[GW (G₀W₀@PBE)] Al₃PAsSb (space group Cm): computed band-gap energy = 1.53 eV
[HSE06@PBE] ZrSiC2 (space group R3m), +1.2% biaxial strain in the (0001) plane: computed band-gap energy = 1.85 eV